Computed values

According to SG4, Na2SnF6 (P-31m) has a mean clamped-ion dielectric constant of 2.006, a polarization-averaged long-wavelength refractive index of 1.416 and a birefringence (ne − no) of 0.004.
According to DFT (PBEsol), YInGaAlAs4 (Pm) (remark: doubtful) has a mean clamped-ion dielectric constant of 12.09 and a polarization-averaged long-wavelength refractive index of 3.478.
At the DFT (PBEsol) level, monoclinic Zn2Pb3SeSTe3 (#8) (remark: doubtful) shows a mean clamped-ion dielectric constant of 13.16 and a polarization-averaged long-wavelength refractive index of 3.628.
At the DFT (PBEsol) level, MgZnTe2 (I-42d) shows a mean clamped-ion dielectric constant of 7.098, a polarization-averaged long-wavelength refractive index of 2.664 and a birefringence (ne − no) of 0.016.
At the DFT (r2SCAN) level, rhombohedral BiKSSe (#160) shows a mean clamped-ion dielectric constant of 7.533 and a polarization-averaged long-wavelength refractive index of 2.745.
At the DFT (PBEsol) level, orthorhombic TlLiNa2I4 (#65) shows a mean clamped-ion dielectric constant of 4.435 and a polarization-averaged long-wavelength refractive index of 2.106.
At the DFT (PBEsol) level, tetragonal AlIn4CuS8 (#111) (remark: doubtful) shows a mean clamped-ion dielectric constant of 7.329 and a polarization-averaged long-wavelength refractive index of 2.707.
According to DFT (PBEsol), monoclinic ThCs2I4Br2 (#12) has a mean clamped-ion dielectric constant of 3.692 and a polarization-averaged long-wavelength refractive index of 1.921.
At the DFT (PBEsol) level, monoclinic Cd3BeSeTe3 (#8) (in the unit cell of BeZn3SeTe3) (remark: doubtful) shows a mean clamped-ion dielectric constant of 8.957 and a polarization-averaged long-wavelength refractive index of 2.993.
At the DFT (PBEsol) level, tetragonal InAg2BS4 (#82) (under biaxial strain of +2% in the (001) plane) (remark: doubtful) shows a mean clamped-ion dielectric constant of 8.135 and a polarization-averaged long-wavelength refractive index of 2.852.
According to DFT (PBEsol), tetragonal HgNa2SiSe4 (#121) (remark: doubtful) has a mean clamped-ion dielectric constant of 6.142 and a polarization-averaged long-wavelength refractive index of 2.478.
According to DFT (PBEsol), Ca2SeF2 (I4/mmm) (remark: doubtful: it relaxed to a cell whose proportions differ from the given one's by over 8%) has a mean clamped-ion dielectric constant of 4.410, a polarization-averaged long-wavelength refractive index of 2.100 and a birefringence (ne − no) of -0.275.
At the DFT (PBEsol) level, CaCd2ZnTe4 (R3m) (remark: doubtful) shows a mean clamped-ion dielectric constant of 7.639 and a polarization-averaged long-wavelength refractive index of 2.764.
At the DFT (PBEsol) level, MgCd3Te3Se (Pm) (remark: doubtful) shows a mean clamped-ion dielectric constant of 7.597 and a polarization-averaged long-wavelength refractive index of 2.756.
According to DFT (PBEsol), monoclinic Bi3Rb3Te2SSe3 (#8) (remark: doubtful) has a mean clamped-ion dielectric constant of 9.816 and a polarization-averaged long-wavelength refractive index of 3.133.
At the r2SCAN+D3(BJ) level, hexagonal Sr3BPO3 (#194) shows a mean clamped-ion dielectric constant of 4.384, a polarization-averaged long-wavelength refractive index of 2.094 and a birefringence (ne − no) of -0.085.